| crystal | system | functional | remark | proposed-path peak energy vs. separately adsorbed products [eV] |
|---|---|---|---|---|
| O2 dissociation (O2* → 2 O*) on Ru(0001) with 5.9 preadsorbed CO per nm² | slab area 1.02 × 10⁻¹⁴ cm² per cell | r2SCAN+rVV10//rev-vdW-DF2 | the same calculation in rev-vdW-DF2 missed its lab check on clean surfaces' barriers; no saddle, as the path falls straight to the products | 3.89 |
| SiH3SiH2–H bond-breaking step Si2H6* → SiH3SiH2* + H* on Si-terminated CoSi2(111) with 1.8 PF3 nm⁻² preadsorbed | slab area 1.12 × 10⁻¹⁴ cm² per cell | optB88-vdW//rev-vdW-DF2 | the same calculation in rev-vdW-DF2 missed its lab check on clean surfaces' barriers; an adsorbed state may be short-lived; the barrier may be far too high, as the top wasn't joined to the reactant; no saddle, as the path falls straight to the products | 1.06 |